CaGa₃Al (I4mm, No. 107), germanium-on-aluminum substitution, 1 in 9 | optB88-vdW | mean density of states in a window of roughly ±0.4 eV centred on EF: 0.258 states/eV per atom
MnCu₁₄Zn (Amm2, No. 38), neutral copper monovacancy (site 6 of 7), 48-atom cell | DFT-r2SCAN | mean density of states in a window of roughly ±0.4 eV centred on EF: 0.337 states/eV per atom | spin polarization around the Fermi energy: -14.38 % | total magnetization of the cell: 12.74 μ_B | highest spin moment of any atom: 3.977 μ_B
Hf₂TiN₃ (P2₁/m, No. 11), zirconium-on-hafnium substitution (site 1 of 2), 25% Zr | optB86b-vdW | mean density of states in a window of roughly ±0.4 eV centred on EF: 0.365 states/eV per atom
6R-TaSe2 (R3m) | SCAN+rVV10 | mean density of states in a window of roughly ±0.4 eV centred on EF: 0.536 states/eV per atom
β1-Cu3Al (Fm-3m), Ge substituting for Al, 1 in 8 | DFT-r2SCAN | mean density of states in a window of roughly ±0.4 eV centred on EF: 0.265 states/eV per atom
MgCo4Ga3 (R-3m), In substituting for Ga (8-fold site), 1 in 12 | DFT-PBEsol | mean density of states in a window of roughly ±0.4 eV centred on EF: 0.551 states/eV per atom
LaAlGe (lanthanum aluminum germanide) (P6₃/mmc, No. 194), silicon-on-aluminum substitution, 1 in 12 | DFT-r2SCAN | mean density of states in a window of roughly ±0.4 eV centred on EF: 0.425 states/eV per atom
LaYNi₄Ga₂ (P6̄m2, No. 187), copper-on-nickel substitution (next to 3 Ga, 1 La, 3 Ni and 3 Y), 1 in 16 | DFT-PBEsol | mean density of states in a window of roughly ±0.4 eV centred on EF: 0.622 states/eV per atom